Calculated properties

| formula | system | functional | remark | O 1s chemical shift in binding energy, referenced to the average of all O sites in the defect-free film [eV] |
|---|---|---|---|---|
| amorphous InGaZnO4 of low density (4.75 g/cm³) | O atom (neighbours Ga at 1.92 Å (which has 3 O), Zn at 2.09 Å (4 O), In at 2.22 Å (4 O), In at 2.25 Å (5 O); 2.49 Å from the defect) at an O vacancy holding one H (charge +1; as H on metal; the missing O was bonded to 2 In and 1 Ga; nearest metals Ga at 1.7 Å, In at 2.0 Å, In at 2.4 Å, Ga at 3.3 Å and Zn at 3.8 Å) | LAK ΔSCF on r²SCAN geometries | not checked against measurements; a learned potential made the glass; without the cell's charged background, about 0.2 eV higher per unit of positive charge | 0.58 |